First-principles data

We ran PBEsol on r²SCAN geometries on an added Be atom in a-TaN (starting positions at the largest voids, after relaxation, mean over sites) (remark: not checked against measurements; a learned potential made the glass) and found that its E_sol (ref. bulk Be) is -0.63 eV.

When Ag on N's site in TiN (Fm-3m) is calculated with PBEsol on r²SCAN geometries (remark: not checked against measurements), the heat of solution of silver (references: bulk Ag, N₂) is 8.61 eV.

We ran RPBE on r²SCAN geometries on the point defect Hf_Cu in Al₂Cu (I4/mcm, no. 140) (rich limits from the elemental reference phases or the onset of spontaneous vacancy formation, neglecting secondary compound phases) (remark: not checked against measurements) and found that its Hf impurity formation energy in the Cu-rich limit, referenced to bulk Hf is 1.65 eV and its Hf impurity formation energy in the Al-rich limit, referenced to bulk Hf is 1.20 eV.

When one He atom in amorphous AlN (at one cell's lowest site, centred 2.09 Å from the nearest atom of the undisturbed glass, closest contact He to Al 2.13 Å) is calculated with r²SCAN on r²SCAN+rVV10 geometries (remark: not checked against measurements; a learned potential made the glass), the gas insertion energy E_ins (w.r.t. the free gas, negative for binding) is 0.71 eV.

When one HCl molecule in hydrogenated a-Si containing 10 atomic percent hydrogen (represented by H₁₂Si₁₀₈) (lowest-energy site in one cell, centered 2.2 Å from the nearest atom of the pristine glass, shortest H–H contact 2.34 Å) is calculated with rev-vdW-DF2 on r²SCAN+rVV10 geometries (remark: not checked against measurements; a learned potential made the glass; for the intact gas, which may also react with the glass), the gas insertion energy E_ins (w.r.t. the free gas, negative for binding) is 0.00 eV.

We ran DFT (r2SCAN) on the point defect Co_Ti in Ti₅Si₃ (P6₃/mcm, no. 193) (lowest-energy inequivalent site) (remark: not checked against measurements) and found that its defect formation energy of dissolved Co, chemical potentials fixed by bulk Co and bulk Ti is 0.98 eV.

When an extra rhodium atom in amorphous hydrogenated silicon carbide (a-SiC:H) with H content of 42% (charge state 0, averaged over the lowest-energy site in each cell) is calculated with r²SCAN+rVV10 on r²SCAN geometries (remark: not checked against measurements; the glass is a bond-switching model; charge or spin leaves the guest in some cells), the E_sol (ref. bulk Rh) is 0.65 eV and the solution energy relative to a free rhodium atom is -5.14 eV.

We ran optB86b-vdW on r²SCAN geometries on interstitial Si in Mo2N (I41/amd) (remark: not checked against measurements; the host's order may not be its lowest; the perfect host can distort, which makes this less sure; a lower, rearranged form of the interstitial may be missing; a lower, disordered structure isn't counted) and found that its dissolution energy of Si, referenced to bulk Si is 3.21 eV.

When an added Be atom in a-Al₂O₃ (charge state 0, averaged over the lowest-energy site in each cell) is calculated with r²SCAN+rVV10 on r²SCAN geometries (remark: not checked against measurements; a learned potential made the glass), the E_sol (ref. bulk Be) is 0.63 eV and the solution energy relative to a free beryllium atom is -3.25 eV.

We ran PBEsol on r²SCAN geometries on an extra Ga atom in hydrogenated amorphous silicon carbide (SiC:H) with 42% H (charge +1, Fermi level at mid-gap, mean over cells' lowest sites) (remark: not checked against measurements; the glass is a bond-switching model) and found that its E_sol (ref. bulk Ga) is 1.95 eV and its solution energy relative to a free gallium atom is -1.12 eV.

When an extra copper atom in fluorosilicate glass (SiOF) with F content of 7% (charge state 0, averaged over the lowest-energy site in each cell) is calculated with PBEsol on r²SCAN geometries (remark: not checked against measurements; the glass is a bond-switching model), the E_sol (ref. bulk Cu) is 3.82 eV and the solution energy relative to a free copper atom is -0.25 eV.

When an added Cu atom in a-La₂Si₂O₇ (net charge +1, Fermi energy at midgap, cell average over ground-state sites) is calculated with DFT (r2SCAN) (remark: not checked against measurements; a learned potential made the glass; the glass settled further in some cells), the E_sol (ref. bulk Cu) is 0.74 eV and the solution energy relative to a free copper atom is -3.16 eV.

When the point defect Pt_Ru in AlRu (Pm3̄m, no. 221) is calculated with RPBE on r²SCAN geometries (remark: not checked against measurements), the defect formation energy of dissolved Pt, chemical potentials fixed by bulk Pt and bulk Ru is -1.33 eV.

We ran r²SCAN+rVV10 on rescaled r²SCAN geometries on N bound to a monovacancy in Ti (P6₃/mmc, no. 194) (N coordination: 6 Ti, incl. E_f(vacancy), N source: N₂ gas) (remark: not checked against measurements; a site further from the vacancy may bind it more) and found that its energy of solution ΔE_sol (ZPE not included) is -1.82 eV and its solution energy E_sol with r²SCAN ZPE is -1.80 eV.

We ran r²SCAN+rVV10 on one NH3 molecule in borophosphosilicate glass with three B and two P to 14 Si (modelled as Si28B6P4O75) (at one cell's lowest site, centred 2.17 Å from the nearest atom of the undisturbed glass, closest contact N to B 1.67 Å) (remark: not checked against measurements; the glass is a bond-switching model) and found that its gas insertion energy E_ins (w.r.t. the free gas, negative for binding) is -1.04 eV and its zero-point energy correction to the solution energy is 0.17 eV.

When one Cl2 molecule in hydrogenated amorphous carbon (a-C:H) with 36% H (modelled as C96H54) (at one cell's lowest site, centred 2.29 Å from the nearest atom of the undisturbed glass, closest contact Cl to H 2.06 Å) is calculated with PBE0-D3(BJ) on r²SCAN+rVV10 geometries (remark: not checked against measurements; the glass is a bond-switching model; for the intact gas, which may also react with the glass), the gas insertion energy E_ins (w.r.t. the free gas, negative for binding) is 0.78 eV.